Computed values

## Ge3TeSeS4, sheet, on the lattice of Sn3TeSeS4
PBEsol results
remark: doubtful
conduction band minimum below the vacuum level: 5.8 eV

## MnFe₂Pt₂Ni₅ (#99), uniaxial strain ε = -3.6% along [001]
revTPSS results
electronic density of states near the Fermi level (within about 0.2 eV): 1.164 states/eV per atom
electron spin polarization in an energy window around EF: -52.52 %
largest atomic spin magnetic moment: 3.384 μB

## ZnY₂Pd₃ (#123), ε_biax = -1% in the (001) plane
PBEsol results
volume: 18 Å3/atom

## NbV₄Rh₅ (#123), uniaxial strain ε = +1.2% along [100]
PBEsol results
volume: 14 Å3/atom